{"formula": "Al3As2Sb", "sg": "P3m1", "case": "(11-20) surface, 8.3 Å film", "xc": "DFT-PBE", "ionization potential [eV]": 5.02}
{"formula": "ScInN2", "sg": "P3m1", "case": "O substituting for N (site 4 of 6), 1 in 18", "xc": "DFT-PBEsol", "lattice constant a [Å]": 3.237, "lattice constant c [Å]": 15.71, "mean distance from the doped site to its 6 nearest neighbours [Å]": 2.341, "change in volume per atom [%]": 0.330}
{"formula": "WSSe", "sg": "P3m1", "case": "freestanding sheet, 1L", "xc": "DFT-PBE", "remark": "doubtful", "ionization potential [eV]": 5.76}
{"formula": "Zn6P3I2Br", "sg": "P31m", "xc": "DFT (LDA)", "volume [Å³/atom]": 23.8}
{"formula": "RhTi(11-20) surface", "sg": "R-3m", "case": "thickness t = 7.3 Å", "xc": "DFT-PBEsol", "computed band gap [eV]": 0.00, "experiment": "bulk RhTi (phase not stated): band gap 0 eV (a metal, no gap)"}
{"formula": "ordered Hf0.5Zr0.5Se2", "case": "freestanding sheet", "xc": "DFT-PBE", "electron affinity [eV]": 5.08}
{"formula": "ordered Ge0.5Si0.5O2(010) surface", "sg": "P2_12_12", "case": "thickness t = 4.7 Å", "xc": "DFT-PBE", "electron affinity [eV]": 4.14}
{"formula": "Pt2Si3", "sg": "P6_3/mmc", "xc": "DFT-PBE", "density of states within about 0.2 eV of the Fermi level [states/eV per atom]": 0.309}
{"formula": "ordered W0.75Mo0.25SSe", "sg": "Pm", "xc": "r2SCANh", "computed widest gap near the Fermi level [eV]": 1.333, "computed gap between filled and empty levels [eV]": 1.333}
{"formula": "GeSe2", "sg": "P-3m1", "xc": "PBE+D3(BJ)", "lattice constant a [Å]": 3.600, "lattice constant c [Å]": 5.924, "density [g/cm³]": 5.757, "mean distance to the nearest neighbour [Å]": 2.573, "mean spacing of the layers [Å]": 5.924, "experiment": "GeSe2 (orthorhombic): density 4.345 g/cm³"}
{"formula": "C", "case": "O_C in a sheet, 1 out of 32", "xc": "PBE+rVV10L", "ionization potential [eV]": 4.00}
{"formula": "YTaGa6", "sg": "I4mm", "case": "(100) surface, 6.0 Å film", "xc": "DFT-PBE", "mean distance to the nearest neighbour [Å]": 2.800, "distance between the film's outermost nuclei [Å]": 4.615, "shortest distance between two atoms [Å]": 2.653}